Calculated properties

Within r2SCAN+rVV10, C15H17NO2 [P21] is found to have a formation energy per atom of -0.1 eV/atom.
rhombohedral SrMg2Cu2Ge2 [No. 166] was studied in r2SCAN meta-GGA, where its formation energy per atom equals -0.4 eV/atom.
Within r2SCAN meta-GGA, monoclinic Na2Li2ZnTeO6 [No. 5] is found to have a formation energy per atom of -1.8 eV/atom.
Within r2SCAN+U, rhombohedral Li3NiFe3O8 [No. 166] is found to have a formation energy per atom of -1.7 eV/atom.
cubic LiCaMgGa [No. 216] was studied in r2SCAN meta-GGA, where its formation energy per atom equals -0.3 eV/atom.
orthorhombic Ir6ZnGa5 [No. 65] was studied in r2SCAN meta-GGA, where its formation energy per atom equals -0.5 eV/atom.
Within r2SCAN meta-GGA, orthorhombic La3Al3Sn2 [No. 63] is found to have a formation energy per atom of -0.6 eV/atom.
monoclinic Cs2AgVCl6 [No. 12] was studied in r2SCAN+U+rVV10, where its formation energy per atom equals -1.7 eV/atom.
orthorhombic Fe6NiPt5 [No. 71] was studied in r2SCAN meta-GGA, where its formation energy per atom equals -0.3 eV/atom.
orthorhombic Ca3Au4Ga4 [No. 71] was studied in r2SCAN meta-GGA, where its formation energy per atom equals -0.7 eV/atom.
hexagonal Ti2MnCo3 [No. 194] was studied in r2SCAN meta-GGA, where its formation energy per atom equals -0.2 eV/atom.
Within r2SCAN meta-GGA, orthorhombic Sr3Co2Ge7 [No. 65] is found to have a formation energy per atom of -0.3 eV/atom.
Within r2SCAN meta-GGA, orthorhombic LaMn5Si3 [No. 63] is found to have a formation energy per atom of -0.4 eV/atom.
Within r2SCAN meta-GGA, cubic K2HfWO6 [No. 225] is found to have a formation energy per atom of -2.8 eV/atom.
tetragonal LaEu4O5 [No. 139] was studied in r2SCAN meta-GGA, where its formation energy per atom equals -3.0 eV/atom.
rhombohedral KTi3S6 [No. 148] was studied in r2SCAN meta-GGA, where its formation energy per atom equals -1.6 eV/atom.